## monoclinic AlGa₃Sb₄ in Cm, #8, +2.4% biaxial strain in the (001) plane
MACE-MPA-0 (machine-learned potential) results
energy relative to the unstrained cell: 8.627 meV/atom
mean in-plane stress, positive in tension: 1.900 GPa

## rhombohedral GeN₄Si₂ in R3m, #160, -3% uniaxial strain along [0001]
DFT (PBE) results
energy relative to the unstrained cell: 16.38 meV/atom
uniaxial stress, positive in tension: -19.57 GPa